compound, system, theory, remark, shortest Ga-O bond distance [Å], Ga-O bond length (max) [Å]
β-phase Ga2O3 (010) facet with a hydroxyl layer of 5.8 terminally bound and 5.8 bridge-bonded OH per nm², "surface Ga atom (bonded to 5 O; 1.6 Å below the adsorbate-free surface's top heavy atom) beside the adsorbed product of the step O-H* + Si2Cl6 → O-Si(SiCl3)Cl2* + HCl (SiCl3 = trichlorosilyl), at a coverage of 0.73/nm²", r2SCAN+rVV10, the product may have lower forms, 1.84, 2.10